Compound & Space group & Functional & Remark & Formation energy per atom [eV/atom] \\
\hline
Sc4As3S & Cmmm & DFT (PBEsol) & - & -1.59 \\
monoclinic Cu$_3$AsO$_2$Se$_2$ & C2 & r2SCAN meta-GGA & - & -0.44 \\
Mg3Zn2Se5 & I-4m2 & PBEsol+D3 & - & -0.96 \\
tetragonal AgGa$_4$AlTe$_8$ & P-42m & SevenNet-l3i5+D3(BJ) (machine-learned potential) & - & -0.29 \\
orthorhombic CaAg$_4$P$_2$ & Cmmm & r2SCAN+D3(BJ)-ATM & - & -0.36 \\
trigonal Hf$_3$S$_3$Se$_2$Te & P3m1 & rVV10 & - & -1.39 \\
trigonal Pd$_2$NiSi$_6$ & P-3m1 & HSE06 hybrid DFT & - & -0.25 \\
trigonal AlSnTe$_3$ & P-31m & r2SCAN+rVV10 & - & -0.28 \\
orthorhombic Tl$_3$VO$_4$ & Imm2 & HSE06 hybrid DFT & - & -1.54 \\
CdSiN2 & R-3m & DFT (PBEsol) & - & 0.41 \\
tetragonal SbSeO & I4/mmm & MACE-MPA-0 (machine-learned potential) & - & -0.77 \\
Al3Co4Si4 & I-43m & HSE06 hybrid DFT & doubtful: it includes the strain energy of another functional's geometry & 0.04 \\